First-principles data

tantalum arsenide (TaAs) [I4$_1$md], P = 12 GPa by DFT-PBEsol -> G$_{VRH}$ 112.7 GPa, Young's modulus E in the Hill approximation 292.6 GPa, elastic constant C$_{11}$ 373.0 GPa, elastic constant C$_{12}$ 220.3 GPa, elastic constant C$_{13}$ 175.9 GPa, elastic constant C$_{33}$ 309.8 GPa
Ti$_4$GaSn [P-6m2], -4.5% biaxial strain parallel to (11-20) by r²SCAN+SOC -> electronic DOS in a window of about ±0.2 eV centered on the Fermi energy 0.851 states/eV per atom, E$_{strained}$ − E$_{unstrained}$ 60.10 meV per atom, direction-averaged in-plane stress σ$_{ip}$ (positive for tension) -13.90 GPa
BeCd3SeTe3 [Pmm2] by DFT-PBEsol -> hole effective mass m$_h$* harmonically averaged over directions 0.179 m_0, G$_{VRH}$ 17.18 GPa, Young's modulus E in the Hill approximation 46.00 GPa, Poisson's ratio from the Hill-averaged bulk and shear moduli 0.339, polycrystalline longitudinal elastic wave velocity v$_l$ 3.508 km s⁻¹
TiV$_2$SiC$_4$ [Pmm2] by DFT-r2SCAN -> enthalpy of formation -0.10 eV/atom
Hf2Au3Zn [P4mm] by MACE-MPA-0 (machine-learned potential) -> enthalpy of formation -0.41 eV/atom
CdHgZn$_2$Se$_4$ [R3m] by Stillinger-Weber (force field) (remark: without LO-TO splitting) -> highest-frequency Γ mode without LO–TO splitting 321 cm⁻¹
Zr2PdCu3Al2 [P3m1] by DFT-PBEsol -> lowest optical-branch frequency at the BZ center (negative for an imaginary mode) 111.4 cm⁻¹, phonon-induced electrical resistivity parallel to the basal plane at 300 K 23.71 uOhm cm, phonon-limited electrical resistivity ρ$_c$ at 300 K 64.88 uOhm cm, λ 0.215, electron mean free path at 300 K 7.788 nm
TaZr$_2$Mo$_5$ [I4/mmm] by DFT-HSE06 -> enthalpy of formation 0.02 eV/atom
W$_2$MoC$_2$Si [Cm] by rev-vdW-DF2 -> cell volume per atom 12.0 Å^3/atom
LaNiGe$_2$ [R-3m] by HSE12s (remark: without LO-TO splitting) -> highest-frequency Γ mode without LO–TO splitting 227 cm⁻¹
In5AlP6 [R3] by DFT-PBEsol -> lowest optical-branch frequency at the BZ center (negative for an imaginary mode) 53.34 cm⁻¹
KLiCu2Br4 [I222], +0.5% uniaxial strain along [010] by CHGNet 0.3.0 (machine-learned potential) -> E$_{strained}$ − E$_{unstrained}$ 0.024 meV per atom, uniaxial stress (tension positive) 0.056 GPa
MgNaAgSnS4 [I-4], +0.8% uniaxial strain along [001] by DFT-r2SCAN -> E$_{strained}$ − E$_{unstrained}$ 0.089 meV per atom, uniaxial stress (tension positive) 0.144 GPa
MnOsAl [P4/nmm], +2% uniaxial strain along [100] by PET-OMat-S (machine-learned potential) -> E$_{strained}$ − E$_{unstrained}$ 3.721 meV per atom, uniaxial stress (tension positive) 4.483 GPa
MoW$_3$ [Immm], +1% biaxial strain parallel to (010) by DFT-HSE06 -> lowest optical-branch frequency at the BZ center (negative for an imaginary mode) 123.0 cm⁻¹
Ge$_2$SeTe [R3m], uniaxially strained by +1.5% along [1-100] by r²SCAN+rVV10 -> cell volume per atom 26.9 Å^3/atom
Cs2KRbCa4Sb4 [I4mm], -0.5% uniaxial strain along [100] by vdW-DF-cx -> cell volume per atom 40.8 Å^3/atom
Heusler FeCo$_2$Ga, uniaxially strained by +0.75% along [111] by rSCAN -> electronic DOS in a window of about ±0.2 eV centered on the Fermi energy 0.402 states/eV per atom, ⟨v$_F$⟩ 4.856 10⁵ m/s, DOS spin polarization near E$_F$ -7.98 %, max. atomic spin moment m$_s$ 2.926 μ_B
BaMg$_2$Ge$_2$ [I4/mmm] by HSE03+SOC -> electronic DOS in a window of about ±0.2 eV centered on the Fermi energy 0.214 states/eV per atom
Bi$_3$SbSe$_6$ [Pm] by r²SCAN+D3(BJ) -> cell volume per atom 28.6 Å^3/atom
ZnSnSbP [Cc] by DFT-HSE06 -> calculated band gap 0.88 eV
ruthenium monosilicide (RuSi) [Pnma] by DFT (LDA) -> electronic DOS in a window of about ±0.2 eV centered on the Fermi energy 0.645 states/eV per atom
Cu$_2$SiSe$_3$ [Imm2] by mBEEF -> enthalpy of formation -0.28 eV/atom
sodium tetraiodoaluminate (NaAlI$_4$) [I-4], at the lattice parameters of CuAlI$_4$ by DFT-r2SCAN -> mean nearest-neighbor separation 2.604 angstrom, mean Na-site bond distance (CN = 4) 2.937 angstrom